Formula; System; Functional; Remark; Result
reactant-side complex (gas-phase ligand exchange, MoO2I2 + Al(CH3)2Cl → MoO2ClI + Al(CH3)2I); S = 0; PW6B95-D3(BJ)//ωB97X-D3(BJ); not checked against measurements; enthalpy at 298 K relative to the separated reactants -85.7 kJ/mol
amorphous InGaZnO4 of low density (4.75 g/cm³); "O atom (bonded to 2 Ga and 2 Zn; 3.71 Å from the defect) at interstitial H (charge -1; as a hydroxyl; nearest metals Ga at 2.4 Å, In at 2.5 Å, In at 2.6 Å, In at 2.8 Å and Ga at 3.0 Å)"; LAK on r2SCAN geometries; "such values missed their lab check; a learned potential made the glass; it may ionize in a larger cell; metals trap two of the electrons, and in HSE06 such forms are almost never as stable as charge +1"; quadrupole coupling C_Q of ¹⁷O -2.81 MHz
low quartz (SiO2); Os_Si, M_tot = 0 μ_B at q = 0, M_tot = 1 μ_B at q = -1, metastable state at q = -1; DD-r2SCAN; "the spin is unsure; a lower electronic state was found"; "mass-weighted displacement ΔQ between the charge states (0/-1) 6.13 amu^½ Å; largest displacement of an atom between the charge states (0/-1) 0.57 Å"
a single Mo adatom at a close-packed step, with W in every second site of its edge, of Mo(110); -; DFT-PBEsol; "the same calculation in r2SCAN+rVV10 missed its lab check on metal adatoms; the added element's arrangement is assumed"; adsorption energy at the step's foot, from the free atom (negative if bound) -6.646 eV